First-principles data

compound, space group, case, functional, remark, result
"tetragonal (P42/nmc) Hf0.5Zr0.5O2 with Al on 6.25% of the cation sites, Ce on 3.12% of the cation sites and compensating vacancies on 1.56% of the O sites", -, "stress-free, one quasi-random Zr15Hf14Al2CeO63 cell", hybrid DFT (HSE06), "not checked against measurements; the tetragonal cell is distorted, and is tetragonal only on average", minimum pseudocubic lattice parameter 5.067 Å; intermediate edge length of the pseudocubic cell 5.091 Å; longest cell edge in the pseudocubic setting 5.214 Å
B2 Ir3 La1, "P6/mmm, hexagonal", r2SCAN structure, r2SCAN + Boltzmann transport with a constant mean free path, not checked against measurements, three-axis average of the transverse orbital MR at a field-mean free path product of 100 T nm 1.4 %; three-axis average of the transverse orbital MR at a field-mean free path product of 1000 T nm 51 %; three-axis-averaged longitudinal orbital magnetoresistance at Bλ = 100 T·nm 0.47 %; three-axis-averaged longitudinal orbital magnetoresistance at Bλ = 1000 T·nm 8.9 %
gas-phase dissociative electron attachment e⁻ + InH2(tBu) → InH(tBu)⁻ + H, -, -, r2SCAN-D4//ωB97X-D3(BJ), not checked against measurements, "Eth (thermochemical, 0 K) 1.47 eV"
Cu, "Fm-3m, cubic", "one helium atom captured by a single vacancy, He next to 12 Cu", DFT (r2SCAN), not checked against measurements, "binding energy Eb between the vacancy and the He interstitial (zero-point vibrations omitted, positive if binding is favourable) 2.59 eV; ZPE-corrected binding energy of interstitial helium to the vacancy (positive for attraction) 2.60 eV"
Ga-O bond scission in Ga(OH)2(H2O)-OSi(OH)3 (Ga silicate cluster model) by aqueous HF in the presence of H3O⁺, -, "3 further explicit waters, etchant at 1 mol/L, its parts already together, a path on which the metal first binds the new group", LC-ωPBE-D3(BJ)/SMD//B3LYP-D4, "this method missed its lab check; the metal has fewer neighbors than in many solids, so may react far more easily than its film; the metal may hold too few waters; ωB97M-V's barriers on metals are below measured ones; forms with a further bridge, which can be much lower, were left out", Gibbs free energy of activation ΔG‡ at 25 °C for the greatest climb from the reactants or any previously reached minimum 37.6 kJ mol⁻¹; log10 of the per-bond transition state theory rate in s⁻¹ at 25 °C with 1 M preformed etchant complex 6.2
"tetragonal (P42/nmc) HfO2 with Zr on 25% of the cation sites, with the dopants filling adjacent cation planes in turn, normal to the polar phase's a axis", -, "stress-free, Hf24Zr8O64 cell", hybrid DFT (HSE06), -, theoretical band-gap energy (counting any defect levels) 6.07 eV
O1 Zn1, "P63mc, hexagonal", "substitutional Sb on the O site at the (11-20) prismatic stacking fault, with a shift of 1/2[1-101], charge -1", HSE06 on r2SCAN geometries, not checked against measurements, "ΔE_seg (site adjacent to the fault plane, nearest position, negative = segregation favored) -0.879 eV"
polar orthorhombic HfO2 (space group 29) with cation-site Mg at 3.12% and compensating O vacancies on 1.56% of the O sublattice, -, "(111) film at -3% biaxial strain, one quasi-random Hf31MgO63 cell, lowest unconstrained path found for polarization reversal in 32 formula units", HSE06 on r2SCAN+rVV10 geometries, not checked against measurements; the path passes a structure below both polar states, polarization switching barrier 25.5 meV per formula unit
bare (110) face of molybdenum, -, "reaction MoO2Cl2 → MoO2Cl* + Cl* at a full inhibitor layer of CF3COOH (bound by CF3COOH → C2OF3* + O* + ½ H2; 3.9 per nm²), less one molecule per cell,, 1.54 nm² cell, gas at 10 Pa", transition-state theory on r2SCAN+rVV10, "not checked against measurements; no saddle was found; the product can fall back, so it assumes a further step that takes 1 s; the products lie above the transition state; with estimated vibrations", "lg(r_net / s⁻¹) per site, competing pathways excluded, T = 250 °C -2.7; lg(r_net / s⁻¹) per site, competing pathways excluded, T = 400 °C -2.1; lg(r_net / s⁻¹) per site, competing pathways excluded, T = 550 °C -2.5"
interstitial H in amorphous In-Ga-O with an In/Ga atomic ratio of 2/1, -, 180-atom sample no. 3, DFT (r2SCAN), a learned potential made the glass; not checked against measurements, "arithmetic mean of the energies at all O sites, relative to the lowest-energy form found, at charge +1 0.96 eV; standard deviation of the energy over all O sites, charge +1 0.42 eV"
F⁻-induced Si-O bond rupture with NH4⁺ present in the Si(OSiH3)F2-OSiH3 cluster model of SiO2 in aqueous media, -, "3 further explicit waters, etchant at 1 mol/L, its parts already together, associative path", LC-ωPBE-D3(BJ)/SMD//B3LYP-D4, this method missed its lab check, "G(reactant complex) − G(separated reactants) at 25 °C 20.7 kJ mol⁻¹; G(first intermediate, adduct) − G(separated reactants) at 25 °C -0.5 kJ mol⁻¹; relative free energy of TS2 at 25 °C (Si-O bond formation, separated reactants taken as zero) 28.7 kJ mol⁻¹; ΔG(separated reactants → adduct Int2) at 25 °C 13.5 kJ mol⁻¹; Gibbs free energy change at 25 °C from the separated reactants to the third transition state (3 H transfers) 42.8 kJ mol⁻¹; Int3 adduct free energy vs. free reactants (25 °C) 34.9 kJ mol⁻¹"
amorphous InGaZnO4, -, "O atom (bonded to 2 In and 1 Ga at 1.82 to 2.15 Å), defect-free, quenched sample 4", LAK on r2SCAN geometries, such values missed their lab check; a learned potential made the glass, nuclear quadrupole coupling constant C_Q of ¹⁷O 4.63 MHz